Task: estimate the r²SCAN fit to orders, Monte Carlo result for Ni5Mn4Al6Ge3O24 [C2/m] (transition: Néel).
Answer: T_N (fit to magnetic configurations) 71 K

Q: What does DFT-r2SCAN give for Cr8Ru16CuAl7 [Fm-3m]?
A: The shear modulus of elasticity is 115 GPa and the E-modulus is 295 GPa.

Task: estimate the DFT-r2SCAN result for Sc2WCoOs4B2 [P4/mbm] (plane: (0 1 0), along: 1 0 0).
Answer: theoretical shear strength 18.7 GPa and shear strain at peak stress 30 %

Task: estimate the DFT-r2SCAN result for Pt2HfAl [Fm-3m].
Answer: density ρ 14.95 g cm⁻³, formation energy ΔEcp relative to the most competing phases 164 meV/atom, crystal binding energy relative to isolated atoms 6.40 eV per atom and Fermi-level density of states 0.48 per eV per atom

Q: What does DFT-r2SCAN give for Zn3RuO5 [Pmma]?
A: The maximum on-site magnetic moment is 1.13 μ_B, the saturation magnetic polarisation Js is 0.00 T and the magnetic energy difference ΔE = E_other − EFM (lowest-energy other order) is -74 meV per magnetic atom.

Q: What does DFT-r2SCAN give for KMgIrH6 [P3m1]?
A: The average volume per atom is 17 Å³/atom.

Q: What does DFT-r2SCAN give for Lu3Fe2AlSi2 [Cmcm]?
A: The K0 is 92 GPa.

Task: estimate the DFT-r2SCAN result for W3SiN5 [P-31m].
Answer: density ρ 11.41 g cm⁻³, formation energy ΔEcp relative to the most competing phases 15 meV/atom, crystal binding energy relative to isolated atoms 6.57 eV per atom and Fermi-level density of states 0.06 per eV per atom

Task: estimate the DFT-r2SCAN result for K3Pd4Tl4 [I-43m].
Answer: ΔHf -0.3 eV per atom

Q: What does r²SCAN+U give for Y2Mn2O5 [C2/m]?
A: The average volume per atom is 15 Å³/atom.

Q: What does r²SCAN+rVV10 give for (AsF3)(BF3) [R3]?
A: The density ρ is 2.99 g cm⁻³, the formation energy ΔEcp relative to the most competing phases is 22 meV/atom and the crystal binding energy relative to isolated atoms is 4.47 eV per atom.

Task: estimate the r²SCAN+D4 result for VTe2 [P-3m1].
Answer: ΔHf -0.5 eV per atom

Q: What does DFT-r2SCAN give for Lu2Ta3ReRu8OsSn5 [I-4m2]?
A: The K0 is 218 GPa.

Task: estimate the DFT-r2SCAN result for Ba2PF [P4/nmm].
Answer: ΔHf -2.2 eV per atom

Task: estimate the r²SCAN+U result for Na6Mn2AlO3F7 [P3m1].
Answer: shear modulus of elasticity 20 GPa and E-modulus 55 GPa

Q: What does HSE06 with spin-orbit coupling give for In2AlAs3 [Cmc21]?
A: The HSE06 direct–fundamental gap difference including SOC is 0.00 eV and the HSE06 band gap reduction due to spin-orbit coupling is 0.11 eV.

Q: What does DFT-r2SCAN give for Ag3AlGe2 [P21/m]?
A: The density ρ is 7.21 g cm⁻³, the formation energy ΔEcp relative to the most competing phases is 63 meV/atom, the crystal binding energy relative to isolated atoms is 3.31 eV per atom and the Fermi-level density of states is 0.19 per eV per atom.

Task: estimate the PBEsol+DMFT at 600 K with a fixed double counting result for Co2ZnB [P-6m2] (double counting: fixed, bands: pbesol, kelvin: 600).
Answer: minimum of the magnetic-ion character at the VBM and at the CBM (DMFT, 0 if gapless or if the gap is set by a wide band) 0.00 %

Q: What does DFT-r2SCAN give for SrCu2Sn2Bi4 [P21/m]?
A: The density ρ is 8.33 g cm⁻³, the formation energy ΔEcp relative to the most competing phases is 72 meV/atom, the crystal binding energy relative to isolated atoms is 2.97 eV per atom and the Fermi-level density of states is 0.34 per eV per atom.

Q: What does r²SCAN+U give for ZnO2 [Pa-3]?
A: The ΔHf is -1.0 eV per atom.
When it is measured, the formation enthalpy is -300 kJ/mol.

Q: What does r²SCANh give for Zn7Fe2O10 [R3m]?
A: The maximum on-site magnetic moment is 4.07 μ_B, the saturation magnetic polarisation Js is 0.00 T and the magnetic energy difference ΔE = E_other − EFM (lowest-energy other order) is -144 meV per magnetic atom.

Q: What does DFT-r2SCAN give for ZnPdScF7 [Pmmm]?
A: The average volume per atom is 14 Å³/atom.

Task: estimate the DFT-HSE06 result for YScB2O6 [P-1].
Answer: computed minimum direct band gap 6.55 eV

Task: estimate the DFT-r2SCAN result for Na2BaMgI6 [R3].
Answer: density ρ 3.97 g cm⁻³, formation energy ΔEcp relative to the most competing phases 59 meV/atom and crystal binding energy relative to isolated atoms 2.87 eV per atom

Q: What does DFT-r2SCAN give for FeAl2Ge [P42/mnm]?
A: The maximum on-site magnetic moment is 1.08 μ_B, the saturation magnetic polarisation Js is 0.19 T, the magnitude of the spin polarization at the Fermi level is 78 % and the magnetic energy difference ΔE = E_other − EFM (lowest-energy other order) is 35 meV per magnetic atom.

Q: What does DFT-r2SCAN give for Zr2ON2 [Immm]?
A: The density ρ is 5.37 g cm⁻³ and the crystal binding energy relative to isolated atoms is 7.05 eV per atom.

Q: What does r²SCAN+rVV10 give for CrRuTe3 [Pm] (remark: the magnetic order is undecided)?
A: The maximum on-site magnetic moment is 3.61 μ_B, the saturation magnetic polarisation Js is 0.34 T, the magnitude of the spin polarization at the Fermi level is 59 % and the magnetic energy difference ΔE = E_other − EFM (lowest-energy other order) is 0.0 meV per magnetic atom.

Q: What does DFT-r2SCAN give for LuAl3O6 [Iba2]?
A: The ΔHf is -3.4 eV per atom.

Task: estimate the DFT-PBEsol result for Ca2Fe3RhAs4 [P42/mcm].
Answer: average volume per atom 16 Å³/atom

Q: What does PBEsol+DMFT at 600 K with a fixed double counting, paramagnetic give for MgHfVN3 [C2/m] (double counting: fixed, bands: pbesol, kelvin: 600)?
A: The computed paramagnetic-phase band gap from dynamical mean-field theory is 0.0 eV, the mass renormalisation factor within DMFT is 2.08, the DMFT Sommerfeld coefficient per mole of formula units is 9.9 mJ/(mol K²), the maximum persistent local moment μ_loc (one Cartesian component, paramagnetic DMFT) is 0.88 μ_B and the maximum instantaneous local moment along a single axis (DMFT) is 1.91 μ_B.

Task: estimate the DFT-r2SCAN result for PdRu2O4 [Pmn21].
Answer: ΔHf -1.0 eV per atom

Q: What does r²SCAN+U+rVV10 give for Cu2GeO4 [I41/a]?
A: The total magnetic moment per atom is 0.0 μB/atom.